[RPBE] W₅MoN₆ in P-6m2, No. 187, P = 5 GPa: density of states within about 0.4 eV of the Fermi level = 0.525 states/eV per atom
[PET-MAD-S 1.6 (machine-learned potential)] CaBe2Ge2-type SrPd₂Sb₂: energy of formation = -0.8 eV per atom